Computed values

monoclinic BaSiS3 [C2/m] by GLLB-SC => computed minimum direct energy gap 5.279 eV
tetragonal Ti2RuNiBi2 [I-42d], on the lattice of Zr2RuNiBi2 by LC-ωPBE => elastic stiffness constant C33 190.9 GPa, elastic stiffness constant C44 47.18 GPa, polycrystalline Poisson's ratio ν (Hill average) 0.293, longitudinal sound velocity v_l (polycrystalline) 4.305 km s⁻¹, speed of sound (shear waves, polycrystal) 2.329 km s⁻¹, Θ_D (elastic) 284.4 K
monoclinic La4Zn4Mg3In [Pm] by DFT-HSE06 => electronic DOS in a window of about ±0.4 eV centered on the Fermi energy 0.646 states/eV per atom
Co2Ni2GeSi [P4mm] by DFT-HSE06 => magnetization M 0.56 Bohr magnetons per atom